[r²SCAN ΔSCF] diamond-cubic germanium, substitutional Pt impurity (Pt_Ge), at the measured lattice, charge 0, atom: Ge with 1 Pt at 2.39 Å and 3 Ge at 2.44 to 2.49 Å, 2.4 Å from the defect (remark: such values missed their lab check; the ground state's spin is unsure; one k-point can split like atoms by about 0.3 eV): initial-state Ge 2p binding-energy shift with respect to the pristine crystal = -0.04 eV